F₂/Rh(111), clean surface, coverage 1.01 per nm², reacted: split into 2 × F (on Rh), 1 F-F bond opened
functional: r2SCAN+rVV10
length of the shortest adsorbate-to-surface F-Rh bond: 2.19 Å